An O atom (bonded to 3 Ga; 2.81 Å from the defect) at an O vacancy (charge 0; the missing O was bonded to 1 Ga and 2 Zn; nearest metals Ga at 1.5 Å, Zn at 1.7 Å, Zn at 2.8 Å, In at 3.1 Å and Ga at 3.6 Å) in amorphous InGaZnO4 of low density (4.75 g/cm³) was studied in HSE06 on r2SCAN geometries (remark: such values missed their lab check; a learned potential made the glass), where its ¹⁷O C_Q equals 5.48 MHz.